1. HgSnBi₂, thin film exposing the (11-20) face, ~9 Å slab cut parallel to {110} of the cubic parent structure, with Zn occupying the outermost Hg sites: DFT-HSE06 work function 4.43 eV
2. Na₂FeSe₂ [Ibam], neutral V_Se, 30-atom supercell: DFT-PBEsol (remark: not the ground state) net spin moment of the cell 22 μB, largest spin moment on one atom 3.165 μB
3. SrAu₂Ga₂Sn [P-3m1]: DFT-HSE06 calculated band gap 0.00 eV
4. PdAuIn₂ [P4/mmm], (110)-oriented surface, film thickness 7.0 Å: DFT-HSE06 (remark: doubtful: the k-mesh, or the interpolation on it, may be too coarse) density of states within about 0.2 eV of the Fermi level 0.299 states/eV per atom